According to optB88-vdW on rev-vdW-DF2 geometries, an ordered monolayer of the thiol C12H26S (R-SH → RS* + ½ H2, R = dodecyl) on bare θ-TaN(0001), ending in Ta (remark: this kind of calculation missed its lab check) has a most favourable monolayer density in terms of energy per molecule (of 3.84, 4.48 and 5.38) of 4.48 molecules/nm².
According to r2SCAN on HSE06 geometries, the S(O)–Hf(Si) center in low quartz (SiO2) (charge +3, spin 1/2, about C1 symmetry, nucleus: O with 1 S at 1.58 Å and 1 Si at 1.74 Å, 1.58 Å from the atom with the most spin) (remark: in a test radical the isotropic part was over 25% off the all-electron value) has an isotropic ¹⁷O hyperfine constant A_iso of -30.2 MHz and an anisotropic ¹⁷O hyperfine coupling constant b (A∥ = a + 2b) of -30.6 MHz.
At the r2SCAN+rVV10 level, a C atom (bonded to H, 2 C and Ru, and to Mo of the surface; C-C 1.43 to 1.50 Å, C-Ru 2.25 Å, C-surface Mo 2.55 Å) of intact adsorbed (benzene)(1,3-cyclohexadiene)ruthenium on pristine Mo(110) (θ = 0.89 nm⁻²) (remark: partly dissociated, with a bond stretched by over 18%) shows a C–H bond length of 1.09 Å and a height h above the top non-H atom of the adsorbate-free slab of 2.6 Å.
At the r2SCAN+rVV10 level, the reaction TaCl5 → TaCl4* + Cl* (dissociative adsorption) on bare m-HfO2(-111) (simulation box cross-sectional area: 1.31 nm2) (remark: so low a frequency is only rough) shows a lower limit for the imaginary reaction-coordinate frequency of the activated complex of 79 cm⁻¹.
According to r2SCAN, Ni migration by the vacancy mechanism in Ti2CN (space group I41/amd) (an ordered alloy, on Ti's site, paired with a vacancy of Ti) (remark: this method missed its lab check; diffusion in real samples may be far faster) has a diffusion activation energy at the equilibrium vacancy concentration, bulk Ti reference of 9.13 eV.
At the r2SCAN level, an O atom (bonded to 2 In and 1 Zn; 2.65 Å from the defect) at an O vacancy (charge +2; the missing O was bonded to 1 In, 1 Ga and 1 Zn; nearest metals Zn at 1.8 Å, Ga at 2.0 Å, In at 2.6 Å, In at 3.3 Å and In at 3.4 Å) in amorphous In-Ga-Zn oxide (In:Ga:Zn = 3:1:2) (remark: such values missed their lab check; a learned potential made the glass; the structure isn't a minimum in HSE06) shows an electric quadrupole coupling constant C_Q of the O-17 nucleus of 4.73 MHz and a η (EFG) of 0.43.
According to rev-vdW-DF2, CF3C(O)CCOH adsorbed on the Rh (100) facet (remark: this method missed its lab check on binding energies) has a G_ads (harmonic), 10 Pa, 200 °C of -2.98 eV, a G_ads (harmonic), 10 Pa, 300 °C of -2.65 eV and a G_ads (harmonic), 10 Pa, 400 °C of -2.33 eV.
At the HSE06 level, B on Si's site next to N on O's site in HfSiO4 (space group I41/amd) (charge -1, spin 1/2, about Cs symmetry, nucleus: O with 1 Si at 1.62 Å and 2 Hf at 2.11 to 2.25 Å, 2.86 Å from the atom with the most spin, mean of 2 alike) (remark: the sign means little, as η is near 1) shows a ¹⁷O NQCC of -2.95 MHz and a quadrupole asymmetry parameter of 0.93.